DFT results

MACE-MPA-0 (machine-learned potential) run on AlSb₃Nb₄O₁₆ (#1) finished: shear modulus (Hill average) = 20.89 GPa, Young's modulus (Hill average) = 47.86 GPa, Poisson's ratio (Hill average) = 0.145, longitudinal speed of sound in a polycrystal = 3.320 km/s, transverse speed of sound in a polycrystal = 2.139 km/s, elastic Debye temperature = 280.7 K
PET-OMat-S (machine-learned potential) run on Y₂PdAuAl₄ (#38) finished: shear modulus (Hill average) = 48.20 GPa, Young's modulus (Hill average) = 123.3 GPa, Poisson's ratio (Hill average) = 0.279, longitudinal speed of sound in a polycrystal = 4.984 km/s, transverse speed of sound in a polycrystal = 2.760 km/s, elastic Debye temperature = 341.1 K
PET-OMat-S (machine-learned potential) run on V₄CrFe (#123) finished: shear modulus (Hill average) = 63.58 GPa, Young's modulus (Hill average) = 172.4 GPa, elastic constant C11 = 320.3 GPa, elastic constant C12 = 148.5 GPa, elastic constant C13 = 134.0 GPa, elastic constant C33 = 325.6 GPa
r2SCAN run on Na3LiBr4 (Pm-3m) finished: shear modulus (Hill average) = 14.71 GPa, Young's modulus (Hill average) = 36.59 GPa, highest zone-centre vibration of the computed cell = 170.6 cm⁻¹, Poisson's ratio (Hill average) = 0.243, longitudinal speed of sound in a polycrystal = 3.646 km/s, transverse speed of sound in a polycrystal = 2.123 km/s
PET-OMAD-S (machine-learned potential) run on K₃Sr₃P₂Sb (#189) finished: shear modulus (Hill average) = 6.58 GPa, Young's modulus (Hill average) = 18.42 GPa, elastic constant C11 = 41.90 GPa, elastic constant C12 = 39.98 GPa, elastic constant C13 = 14.03 GPa, elastic constant C33 = 54.60 GPa
PBEsol run on Ag₂GeS₂Te (#44) finished: shear modulus (Hill average) = 15.91 GPa, Young's modulus (Hill average) = 43.76 GPa, Poisson's ratio (Hill average) = 0.375, longitudinal speed of sound in a polycrystal = 3.824 km/s, transverse speed of sound in a polycrystal = 1.708 km/s, elastic Debye temperature = 197.9 K
PET-OMat-S (machine-learned potential) run on TiMoN₂ (#59) finished: shear modulus (Hill average) = 171.6 GPa, Young's modulus (Hill average) = 432.7 GPa, Poisson's ratio (Hill average) = 0.261, longitudinal speed of sound in a polycrystal = 8.521 km/s, transverse speed of sound in a polycrystal = 4.846 km/s, elastic Debye temperature = 750.4 K
HISS run on Fr₂CuAgS₃O (#8) finished: shear modulus (Hill average) = 4.08 GPa, Young's modulus (Hill average) = 11.31 GPa, highest zone-centre vibration of the computed cell = 562.8 cm⁻¹, Poisson's ratio (Hill average) = 0.387, longitudinal speed of sound in a polycrystal = 2.232 km/s, transverse speed of sound in a polycrystal = 0.959 km/s
MACE-MPA-0 (machine-learned potential) run on RbSiH2 (C2) finished: shear modulus (Hill average) = 5.46 GPa, Young's modulus (Hill average) = 14.16 GPa, Poisson's ratio (Hill average) = 0.296, longitudinal speed of sound in a polycrystal = 2.989 km/s, transverse speed of sound in a polycrystal = 1.607 km/s, elastic Debye temperature = 188.7 K
PET-MAD-S 1.6 (machine-learned potential) run on HfAuAl (#194) finished: shear modulus (Hill average) = 67.55 GPa, Young's modulus (Hill average) = 172.9 GPa, energy relative to the F-43m structure = -73.04 meV/atom, Poisson's ratio (Hill average) = 0.280, longitudinal speed of sound in a polycrystal = 4.200 km/s, transverse speed of sound in a polycrystal = 2.323 km/s
PBEsol run on YScIn₂N₄ (#12) finished: shear modulus (Hill average) = 96.06 GPa, Young's modulus (Hill average) = 244.9 GPa, Poisson's ratio (Hill average) = 0.275, longitudinal speed of sound in a polycrystal = 6.698 km/s, transverse speed of sound in a polycrystal = 3.733 km/s
MACE-MPA-0 (machine-learned potential) run on LaAuZn₂ (#160) finished: shear modulus (Hill average) = 20.58 GPa, Young's modulus (Hill average) = 55.16 GPa, elastic constant C11 = 89.85 GPa, elastic constant C12 = 40.39 GPa, elastic constant C13 = 46.24 GPa, elastic constant C33 = 72.68 GPa